Computed values

tetragonal PrRh2B2C (I4/mmm) was studied in r²SCAN, where its λ at the reflectance dip equals 620 nm and its dip reflectance equals 48 %. Within r²SCAN, Pd7SbP2 (I4/mmm) is found to have a λ at the reflectance dip of 440 nm and a dip reflectance of 39 %. Within r²SCAN, cubic Sc3SnB (Pm-3m) is found to have a λ at the reflectance dip of 570 nm and a dip reflectance of 45 %. orthorhombic calcium diantimonide (Cmcm) was studied in r2SCAN+rVV10, where its λ at the reflectance dip equals 480 nm and its dip reflectance equals 45 %. CaAgZnIn (F-43m) was studied in r²SCAN, where its λ at the reflectance dip equals 420 nm and its dip reflectance equals 58 %. Within r²SCAN, SrNi3Ga2 (P6/mmm) is found to have a λ at the reflectance dip of 440 nm and a dip reflectance of 33 %. trigonal VMoC (P3m1) was studied in r²SCAN, where its λ at the reflectance dip equals 580 nm and its dip reflectance equals 52 %. tetragonal LaRuSi (P4/nmm) was studied in r²SCAN, where its λ at the reflectance dip equals 740 nm and its dip reflectance equals 42 %. Y5PtSe4 (I4/mmm) was studied in r²SCAN, where its λ at the reflectance dip equals 460 nm and its dip reflectance equals 18 %. Within r²SCAN, Ta2NiAl3 (R-3m) is found to have a λ at the reflectance dip of 530 nm and a dip reflectance of 46 %. Within r²SCAN, Hf3Pd4In2 (P-3m1) is found to have a λ at the reflectance dip of 410 nm and a dip reflectance of 40 %. monoclinic La4Y3S8 (C2/m) was studied in r2SCAN+rVV10, where its λ at the reflectance dip equals 530 nm and its dip reflectance equals 8 %. tetragonal RhPdZn6 (P4/mmm) was studied in r²SCAN, where its λ at the reflectance dip equals 520 nm and its dip reflectance equals 39 %. tetragonal EuPdAl4Si2 (P4/mmm) was studied in r²SCAN, where its λ at the reflectance dip equals 580 nm and its dip reflectance equals 51 %. Within r²SCAN, tetragonal ordered Sn0.75Ge0.25 (P-4m2) is found to have a λ at the reflectance dip of 560 nm and a dip reflectance of 41 %. MgRhAuIn (P4mm) was studied in r²SCAN, where its λ at the reflectance dip equals 430 nm and its dip reflectance equals 40 %.